{"compound": "AlN", "system": "substitutional B impurity at the Al site neighboring a substitutional Sc impurity at the Al site (BAl–ScAl), charge +1, spin 1/2, about Cs symmetry, nucleus: Sc with 4 N at 2.03 to 2.12 Å, part of the defect, 3.01 Å from the atom with the most spin", "method": "r2SCAN on HSE06 geometries", "remark": "not checked against measurements", "nuclear quadrupole coupling constant of ⁴⁵Sc [MHz]": -11.6}